We ran LC-ωPBE-D3(BJ)/SMD//B3LYP-D4 on the aqueous cleavage of the Ge-Si bond of GeH2-Si on an edge of a ten-atom cage cut from silicon and capped with H, as on a (100) face, with Si elsewhere (a cluster model of SiGe) by HF2⁻ (direct mechanism with no adduct intermediate, 3 additional explicit waters, etchant concentration 1 mol/L) (remark: this method missed its lab check; ωB97M-V's barriers for Ge and SiGe are far above those from measured etch rates) and found that its Gibbs energy barrier at 25 °C (largest rise from the reactants or any minimum reached first) is 172.7 kJ/mol and its log10 of the Eyring rate per bond in s⁻¹ (25 °C, 1 mol/L of etchant) is -17.5. When Ru(CH<sub>2</sub>CHCHCH<sub>2</sub>)(CO)<sub>3</sub>* → Ru(CH<sub>2</sub>CHCHCH)(CO)<sub>3</sub>* + H* on Ru(0001) already carrying 1.9 × 10¹⁴ CH<sub>2</sub>CHCHCH<sub>2</sub>/cm² (1.59 nm² of surface per periodic cell) is calculated with r²SCAN+rVV10//rev-vdW-DF2 (remark: the same calculation in rev-vdW-DF2 missed its lab check on clean surfaces' barriers; a ligand is bound by another atom than usual), the activation barrier from the adsorbed reactant is 0.29 eV. When the reaction N-H* + ZnMe2 → N-ZnMe* + CH4 (first ligand exchange) on β-Si3N4(0001) with 6.0 NH2 and 6.0 NH per nm² (1.50 nm² cell) is calculated with transition-state theory on rev-vdW-DF2//r²SCAN+rVV10 (remark: r2SCAN+rVV10 missed its lab check on barriers), the log10 of the rate constant of crossing the barrier in s⁻¹ (from the adsorbed state, 300 °C) is 1.6 and the log10 of the rate constant of crossing the barrier in s⁻¹ (from the adsorbed state, 400 °C) is 3.2. We ran LAK on r²SCAN geometries on a Ga atom (bonded to 4 O; 3.59 Å from the defect) at an O vacancy holding two H (charge 0; as two H on metals; the missing O was bonded to 1 In, 1 Ga and 1 Zn; nearest metals Zn at 1.8 Å, Ga at 2.1 Å, In at 2.6 Å, Ga at 3.1 Å and Ga at 3.2 Å) in amorphous phase of In-Ga-Zn-O with 1:2:1 cation stoichiometry (remark: such values missed their lab check; a learned potential made the glass; the sign means little, as η is near 1) and found that its quadrupole coupling C_Q of ⁷¹Ga is 11.2 MHz. We ran RPBE//rev-vdW-DF2 on SiH4 adsorbed on Ni/Si-terminated NiSi(111) precovered with 6.9 Cl per nm² (1.16 nm² cell) (remark: the same calculation in rev-vdW-DF2 missed its lab check on clean surfaces) and found that its adsorption energy (negative if bound) is 0.53 eV. When bismuth diffusing by the vacancy mechanism in NbB<sub>2</sub> (niobium diboride) [P6/mmm, hexagonal] (on the Nb sublattice, in a pair with one Nb vacancy) is calculated with DFT (r2SCAN) (remark: this method missed its lab check; the ideal crystal is unstable in this method), the activation energy of diffusion at a fixed vacancy concentration is 5.32 eV. We ran rev-vdW-DF2 on an ordered monolayer of the thiol C11H24OS (R-SH → RS* + ½ H2, R = 11-hydroxyundecyl) on bare Ir(111) (4.49 molecules per nm², 2 per cell) (remark: not checked against measurements) and found that its work function of the uncoated surface is 5.78 eV. We ran hybrid DFT (HSE06) on Mg<sub>Ga</sub>–Ga<sub>i</sub> in beta-gallium oxide [C2/m, monoclinic] (minimum-energy configuration at every charge state) (remark: a charge isn't stable at this strain; not checked against measurements) and found that its transition level above the valence band top at +2% biaxial strain in the (001) plane (+2/0) is 4.037 eV. When interstitial H near the SiO<sub>2</sub>/Si<sub>0.5</sub>Ge<sub>0.5</sub>(001) interface, with Si<sub>0.5</sub>Ge<sub>0.5</sub> strained to match Si (depth of 0.9 Å in amorphous SiO<sub>2</sub> from interface 2, 1 O neighbor(s) in charge state +1, 1 Si neighbor(s) in charge state -1) is calculated with hybrid DFT (HSE06) (remark: one site in one model; its rebonding leaves an atom further out short of a bond; this method missed its lab check), the transition level above valence band of amorphous SiO2 (0/-1) is 5.01 eV and the transition level below conduction band of amorphous SiO2 (0/-1) is 2.46 eV. When SiH<sub>3</sub> adsorbed on the silicon-terminated (112) face of tetragonal MoSi<sub>2</sub> already covered with 4.8 chlorine atoms per square nanometer (1.24 nm² of surface per periodic cell) is calculated with rev-vdW-DF2 (remark: the surface itself rearranges; the layer rearranges into a higher form than its reference, and a lower one may exist), the shortest bond from adsorbate Si to surface Si is 2.36 Å and the longest Si-H bond length within the adsorbate is 1.50 Å. We ran r²SCAN molecular dynamics on the recoil ejection of HfCl from the surface of monoclinic HfO<sub>2</sub>(-111) after chlorination, with terminal and bridging Cl densities of 2.3 and 6.9 per nm² (HfCl (bridging ligands included) given a 22.87 eV kick normal to and out of the surface, 4 Hf-O, 2 Hf-Cl and 2 Cl-Hf bonds to the surface, Hf lying 2.16 Å below the top atom, 1.31 nm² lateral cell, 0 K, one MD run) (remark: may be off, as the trajectory didn't conserve energy well) and found that its gain in potential energy (at 13.06 fs) is 1.94 eV, its gain in potential energy (at 23.65 fs) is 3.44 eV, its gain in potential energy (at 37.15 fs) is 3.76 eV, its gain in potential energy (at 51.36 fs) is 5.96 eV, its gain in potential energy (at 65.86 fs) is 8.75 eV and its gain in potential energy (at 85.14 fs) is 12.20 eV. When an O vacancy near the interface of amorphous La2O3 on amorphous HfO2 (0.5 Å into the amorphous HfO2 from interface 1, at a site bonded to 2 Hf + 2 La) is calculated with DFT (r2SCAN) (remark: one site in one model; the glass itself may hold the carrier; the same calculation in HSE06 missed its lab check), the transition level above valence band of amorphous La2O3 (+1/0) is 3.00 eV and the transition level above valence band of amorphous La2O3 (0/-1) is 3.50 eV. We ran HSE06-D3(BJ)//r²SCAN+rVV10 with a ωB97M-V cluster correction on the etch step (*Si)2SiI2 → the surface without it + SiI2(g) (SiI2 leaving; once the site has reacted with 1 HI) on H/Si(100)-(2×1) with H-Si-Si-H dimers (computational cell spanning 1.18 nm² in the surface plane) (remark: r2SCAN+rVV10 missed its lab check on desorption) and found that its reaction energy (to the separated products) is 3.50 eV. We ran hybrid DFT (HSE06) on P on Si's site with added H near the interface of SiO2 on Si0.75Ge0.25(001) strained to Si (depth in Si<sub>0.75</sub>Ge<sub>0.25</sub> = 3.5 Å, relative to interface 1) (remark: one site in one model; the passivant doesn't stay bonded at the defect; not checked against measurements) and found that its passivation reaction energy (negative if exothermic) exchanging atoms with H2 molecules (Fermi level at mid-gap of Si0.75Ge0.25) is 0.92 eV. When a substitutional chlorine impurity (Cl_O) in an amorphous oxide of In and Ga in the atomic ratio 3:1 (on a threefold-coordinated O site with Ga (1.81, 1.99 Å) and In (2.10 Å) neighbors in the pristine host) is calculated with hybrid DFT (HSE06) (remark: a learned potential made the glass; not checked against measurements; one site in one model), the Fermi level, counted upwards from the conduction band minimum, at which the ion takes two electrons and parts into a neutral O vacancy and a distant ion (charge +1) is 0.54 eV. We ran DFT (r2SCAN) on yttrium diffusing by the vacancy mechanism in Ti<sub>2</sub>CN [I4<sub>1</sub>/amd, tetragonal] (ordered compound, not a random alloy, X_Ti–V_Ti pair (X = migrating atom)) (remark: not checked against measurements; activation energies built on it missed their lab check) and found that its migration barrier (in all three dimensions) is 4.37 eV and its top of the highest hop in which the guest moves (above the lowest guest-vacancy pair) is 4.16 eV. We ran transition-state theory on HSE06-D3(BJ)//r²SCAN+rVV10 on the etch step (*Ge)(*GeH)2Ge(OH) + HF(g) → (*Ge)(*GeH)GeF(OH) + *GeH2 (HF breaking the Ge-Ge chain bond) on H-Ge(110) surface with each top Ge atom singly terminated (computational cell spanning 1.36 nm² in the surface plane) (remark: r2SCAN+rVV10 missed its lab check on barriers) and found that its log10 of the rate of crossing the barrier in s⁻¹ (from the gas at 1 Torr, per free site, 25 °C) is -26.7, its log10 of the rate of crossing the barrier in s⁻¹ (from the gas at 1 Torr, per free site, 250 °C) is -14.1, its log10 of the rate of crossing the barrier in s⁻¹ (from the gas at 1 Torr, per free site, 600 °C) is -7.3, its log10 of the rate constant of crossing the barrier in s⁻¹ (from the adsorbed state, 25 °C) is -25.2, its log10 of the rate constant of crossing the barrier in s⁻¹ (from the adsorbed state, 250 °C) is -9.2 and its log10 of the rate constant of crossing the barrier in s⁻¹ (from the adsorbed state, 600 °C) is -0.6. When Mg<sub>Si</sub>–P<sub>Si</sub> in low quartz (silica) (μ<sub>tot</sub>(q = +1) = 0 μB, μ<sub>tot</sub>(q = 0) = 1 μB, q = 0 in a metastable atomic configuration) is calculated with hybrid DFT (HSE06) (remark: it has rearranged away from the named sites; a lower electronic state was found; one vibration describes it poorly; such barriers missed their lab check, and real ones can be far lower), the classical capture barrier from the configuration-coordinate curves (hole capture at charge 0) is 0.67 eV. We ran r²SCAN with semicore states on a Ga atom (bonded to 4 O at 1.79 to 1.89 Å) in non-crystalline In-Ga oxide of metal composition In:Ga = 2:1 (defect-free, melt-quenched sample 3) (remark: such values missed their lab check; a learned potential made the glass) and found that its quadrupole coupling C_Q of ⁷¹Ga is -24.5 MHz. When an O atom (in C9H21O3Ti; bonded to C and Ti, and to Ti of the surface; one of 3 alike) of the adsorbed product of the step Ti(OiPr)4 → Ti(OiPr)3* + OiPr* on pristine TiN(100) (surface coverage 0.86 nm⁻²) is calculated with RPBE ΔSCF on r²SCAN+rVV10 geometries (remark: its lab check passed, but had no case like this; not fully relaxed in its magnetic state; the product may have lower forms; the hole is probably overscreened in this small cell), the core-level O 1s binding energy (from the Fermi level, calibrated to one measured line) is 532.21 eV. When the reaction Si-Si + H2 → Si-H + H-Si of one molecule with one Si-Si bond in amorphous SiOₓ with x = 1.5 (modelled as Si44O66) (at the bond with the lowest transition state found) is calculated with rev-vdW-DF2 on r²SCAN+rVV10 geometries (remark: barely checked against measurements; the glass is a bond-switching model; probably about 0.2 eV too low, to judge by coupled cluster on molecules), the activation barrier (from the molecule's lowest state beside the bond) is 1.41 eV. We ran r²SCAN+rVV10 on the reaction Al(CH3)3(g) + H* → Al(CH3)2* + CH4(g) (exchange with a surface group; the molecule's C atom bonds to the surface group's H atom, and the rest of the molecule stays on the surface) at a surface N adatom on H-covered InN(0001)-(2×2) surface with N adatoms (cell cross-section 1.30 nm² parallel to the surface) (remark: not checked against measurements) and found that its adsorption energy before reaction (negative if bound) is -1.97 eV, its reaction energy (from the separated reactants to the separated products) is -1.31 eV, its reaction energy (from the separated reactants to the adsorbed products, before desorption) is -1.56 eV and its desorption energy of the gaseous product is 0.25 eV. We ran DFT (r2SCAN) on an O vacancy with added S near the interface of SiO<sub>2</sub> on the polar faces of 4H-SiC (depth 0.7 Å from interface 2 into amorphous SiO<sub>2</sub>, 4H-SiC C face (000-1)) (remark: one site in one model; shallow levels aren't counted) and found that its stable charge across the gap of 4H-SiC is 0.00 e. We ran LC-ωPBE-D3(BJ)/SMD//B3LYP-D4 on the aqueous oxidation of the Si-Si bond of SiHF-Si on an edge of a ten-atom cage cut from silicon and capped with H, as on a (100) face (a cluster model of silicon) by H2O2 with F⁻ (3 further explicit waters, etchant at 1 mol/L, its parts already together, multistep oxidation) (remark: this method missed its lab check; the change with temperature is unreliable; B3LYP-D4 and ωB97M-V disagree, so the saddle may be misplaced) and found that its log10 of the Eyring rate per bond in s⁻¹ (80 °C, 1 mol/L of preassociated etchant) is -1.9.